According to DFT-HSE06, a sheet of Ge4Se3S has an IP of 4.85 eV.